Calculated properties

tetragonal Mn6ZnGeN2 (P4/mmm), cobalt dopant on a zinc site, substituted fraction x = 1/4
functional: r²SCAN
remark: doubtful
unit-cell parameter a: 3.992 Å
unit-cell parameter c: 7.868 Å
average of the 12 shortest interatomic distances from the doping site: 2.762 Å
ΔV/V (per-atom volumes): -0.983 %

orthorhombic ordered Ga0.75Al0.25P0.75Sb0.25 (Amm2)
functional: r²SCAN
unit-cell parameter a: 3.979 Å
b-axis length: 7.983 Å
unit-cell parameter c: 11.28 Å

hexagonal TaNi6Zn (P-6m2)
functional: r²SCAN
unit-cell parameter a: 5.100 Å
unit-cell parameter c: 4.089 Å

monoclinic indium pyrosilicate (In2Si2O7) (C2/m), yttrium dopant on an indium site, substituted fraction x = 1/8
functional: HSE06
unit-cell parameter a: 6.665 Å
b-axis length: 8.676 Å
unit-cell parameter c: 4.714 Å
average of the 6 shortest interatomic distances from the doping site: 2.266 Å
ΔV/V (per-atom volumes): 0.929 %

cubic TaNi3 (Pm-3n), niobium dopant on a tantalum site, substituted fraction x = 1/8
functional: r²SCAN
unit-cell parameter a: 4.610 Å
average of the 12 shortest interatomic distances from the doping site: 2.582 Å
ΔV/V (per-atom volumes): 0.056 %

trigonal HfTaSi2C4 (P3m1), nitrogen dopant on a carbon site (next to 3 Hf and 1 Ta), N doping level: 6.25%
functional: r²SCAN
unit-cell parameter a: 3.262 Å
unit-cell parameter c: 10.94 Å
average of the 4 shortest interatomic distances from the doping site: 2.048 Å
ΔV/V (per-atom volumes): -0.461 %

In4Ga3AlSe8 (P-42m), Cd substituting for In, 1 in 8
functional: r²SCAN
unit-cell parameter a: 8.152 Å
unit-cell parameter c: 6.253 Å
average of the 6 shortest interatomic distances from the doping site: 3.110 Å
ΔV/V (per-atom volumes): 0.635 %

tetragonal Sc5ZrIn4 (P4/mmm)
functional: r²SCAN
unit-cell parameter a: 3.346 Å
unit-cell parameter c: 20.23 Å
mass density: 5.686 g cm⁻³
average nearest-neighbor distance: 3.103 Å
shortest interatomic contact: 3.090 Å

YAuAgIn (Imm2)
functional: GGA-PBEsol
unit-cell parameter a: 4.860 Å
b-axis length: 4.868 Å
unit-cell parameter c: 6.870 Å
mass density: 10.39 g cm⁻³
average nearest-neighbor distance: 2.974 Å
mean In–neighbor distance (8 nearest neighbors): 2.977 Å

tetragonal TaMoN (P4/nmm), lithium dopant on a molybdenum site, Li doping level: 25%
functional: r²SCAN
unit-cell parameter a: 3.064 Å
unit-cell parameter c: 7.719 Å
mean distance between the dopant and the closest atom: 2.039 Å
ΔV/V (per-atom volumes): -2.058 %

trigonal WTi5C4Si2 (P3m1), gallium dopant on a silicon site (next to 6 Ti), substituted fraction x = 1/8
functional: r²SCAN
unit-cell parameter a: 3.074 Å
unit-cell parameter c: 17.57 Å
average of the 6 shortest interatomic distances from the doping site: 2.734 Å
ΔV/V (per-atom volumes): 0.510 %

monoclinic tungsten diarsenide (WAs2) (C2/m), tellurium dopant on an arsenic site (6-fold site), substituted fraction x = 1/24
functional: r²SCAN
unit-cell parameter a: 9.142 Å
b-axis length: 3.378 Å
unit-cell parameter c: 7.717 Å
average of the 6 shortest interatomic distances from the doping site: 2.740 Å
ΔV/V (per-atom volumes): 1.595 %

MgCd3Se2Te2 (P3m1), Cl substituting for Se (site 1 of 4), 1 in 12
functional: r²SCAN
unit-cell parameter a: 4.487 Å
unit-cell parameter c: 29.19 Å
average of the 4 shortest interatomic distances from the doping site: 2.837 Å
ΔV/V (per-atom volumes): 0.997 %

monoclinic ordered Zr0.5Ti0.5Se2 (P2/m), tantalum dopant on a zirconium site, substituted fraction x = 1/4
functional: r2SCAN+D3(BJ)
unit-cell parameter a: 6.108 Å
b-axis length: 3.631 Å
unit-cell parameter c: 6.286 Å
average of the 6 shortest interatomic distances from the doping site: 2.579 Å
ΔV/V (per-atom volumes): -1.864 %

wurtzite MgTe (P63mc), Sn substituting for Mg, 1 in 24
functional: HSE06
unit-cell parameter a: 4.608 Å
unit-cell parameter c: 7.437 Å
average of the 4 shortest interatomic distances from the doping site: 3.068 Å
ΔV/V (per-atom volumes): 1.250 %

cubic W3Ru (Pm-3n), zirconium dopant on a tungsten site, substituted fraction x = 1/24
functional: r²SCAN
unit-cell parameter a: 4.995 Å
average of the 14 shortest interatomic distances from the doping site: 2.932 Å
ΔV/V (per-atom volumes): 0.911 %

rhombohedral CdSn2As2 (R-3m)
functional: r²SCAN
unit-cell parameter a: 4.063 Å
unit-cell parameter c: 25.90 Å

rhombohedral germanium(II) iodide (GeI2) (R-3m)
functional: r2SCAN+rVV10
unit-cell parameter a: 4.222 Å
unit-cell parameter c: 62.15 Å
mass density: 5.085 g cm⁻³
average nearest-neighbor distance: 3.000 Å
average spacing between adjacent layers: 6.905 Å

LaScO3 (P21/m)
functional: HSE06
unit-cell parameter a: 6.137 Å
b-axis length: 3.994 Å
unit-cell parameter c: 6.774 Å

monoclinic HfSnS2Te2 (Cm)
functional: r²SCAN
unit-cell parameter a: 14.02 Å
b-axis length: 7.454 Å
unit-cell parameter c: 7.960 Å

LiBa4Ta3O12 (Im-3m)
functional: r²SCAN
unit-cell parameter a: 8.217 Å

SrO2 (Cmcm), Ce substituting for Sr, 1 in 12
functional: GGA-PBEsol
unit-cell parameter a: 5.303 Å
b-axis length: 7.995 Å
unit-cell parameter c: 4.803 Å
average of the 8 shortest interatomic distances from the doping site: 2.357 Å
ΔV/V (per-atom volumes): -0.301 %

tetragonal Hf2MnIr (P4/mmm)
functional: r²SCAN
unit-cell parameter a: 3.198 Å
unit-cell parameter c: 6.405 Å

orthorhombic ordered In0.25Ga0.5Al0.25Sb (Amm2)
functional: r²SCAN
unit-cell parameter a: 4.420 Å
b-axis length: 8.835 Å
unit-cell parameter c: 12.51 Å